{"compound": "rhombohedral InSe(0001)/cubic Si(111) interface", "method": "r2SCAN+rVV10 with HSE06 band edges", "valence-band offset (film minus the substrate) [eV]": 0.881, "conduction-band offset (film minus the substrate) [eV]": 0.889}
{"compound": "orthorhombic InPO4(011)/monoclinic Y2MoO6(100) interface", "method": "r2SCAN+rVV10 with HSE06 band edges", "valence-band offset (film minus the substrate) [eV]": -0.699, "conduction-band offset (film minus the substrate) [eV]": 0.499}
{"compound": "tetragonal BaS3(100)/cubic RbBr(100) interface, lattice match 2", "method": "r2SCAN+rVV10 with HSE06 band edges", "valence-band offset (film minus the substrate) [eV]": 1.43, "conduction-band offset (film minus the substrate) [eV]": -1.48}
{"compound": "sulvanite-type Cu3TaTe4(110)/hexagonal WS2(0001) interface", "method": "r2SCAN+rVV10 with HSE06 band edges", "valence-band offset (film minus the substrate) [eV]": 0.857, "conduction-band offset (film minus the substrate) [eV]": 0.986}
{"compound": "monoclinic GaTe(20-1)/rhombohedral SrZrN2(10-14) interface", "method": "r2SCAN+rVV10 with HSE06 band edges", "valence-band offset (film minus the substrate) [eV]": -0.929, "conduction-band offset (film minus the substrate) [eV]": -0.426}
{"compound": "Ia-3 La2O3(110) on P21/c LaTaO4(100)", "method": "r2SCAN+rVV10 with HSE06 band edges", "valence-band offset (film minus the substrate) [eV]": 0.365, "conduction-band offset (film minus the substrate) [eV]": 0.276}
{"compound": "rhombohedral LaAlO3(11-20)/tetragonal CdZnTe2(100) [zincblende (110)] interface, lattice match 2", "method": "r2SCAN+rVV10 with HSE06 band edges", "valence-band offset (film minus the substrate) [eV]": -2.89, "conduction-band offset (film minus the substrate) [eV]": 0.824}
{"compound": "orthorhombic KAs(001)/cubic SrS(100) interface", "method": "r2SCAN+rVV10 with HSE06 band edges", "valence-band offset (film minus the substrate) [eV]": 2.41, "conduction-band offset (film minus the substrate) [eV]": 0.336}
{"compound": "orthorhombic SrHfO3(010)/cubic BaSnO3(100) interface", "method": "r2SCAN+rVV10 with HSE06 band edges", "valence-band offset (film minus the substrate) [eV]": 0.0612, "conduction-band offset (film minus the substrate) [eV]": 3.22}
{"compound": "tetragonal BaSe3(100)/rhombohedral RbSmO2(0001) interface", "method": "r2SCAN+rVV10 with HSE06 band edges", "remark": "4f levels left out", "valence-band offset (film minus the substrate) [eV]": -0.946, "conduction-band offset (film minus the substrate) [eV]": -3.97}
{"compound": "HfO2(001) [Pbca]/cubic Sc2O3(100) interface", "method": "r2SCAN+rVV10 with HSE06 band edges", "valence-band offset (film minus the substrate) [eV]": -0.697, "conduction-band offset (film minus the substrate) [eV]": -0.373}
{"compound": "monoclinic HfSe3(001)/tetragonal MgF2(110) interface", "method": "r2SCAN+rVV10 with HSE06 band edges", "valence-band offset (film minus the substrate) [eV]": 5.78, "conduction-band offset (film minus the substrate) [eV]": -3.02}
{"compound": "F-43m ScPtSb(110) on Fd-3m Si(110), fit 2", "method": "r2SCAN+rVV10 with HSE06 band edges", "valence-band offset (film minus the substrate) [eV]": 0.450, "conduction-band offset (film minus the substrate) [eV]": 0.111}
{"compound": "cubic RbI(100)/orthorhombic Ba2ZnSb2(010) interface", "method": "r2SCAN+rVV10 with HSE06 band edges", "valence-band offset (film minus the substrate) [eV]": -3.25, "conduction-band offset (film minus the substrate) [eV]": 0.744}
{"compound": "hexagonal WSe2(0001)/anosovite-type Ta3N5(110) interface", "method": "r2SCAN+rVV10 with HSE06 band edges", "valence-band offset (film minus the substrate) [eV]": 0.616, "conduction-band offset (film minus the substrate) [eV]": -0.204}
{"compound": "cubic Li2Te(111)/rhombohedral Al2O3(0001) interface", "method": "r2SCAN+rVV10 with HSE06 band edges", "valence-band offset (film minus the substrate) [eV]": 2.36, "conduction-band offset (film minus the substrate) [eV]": -2.91}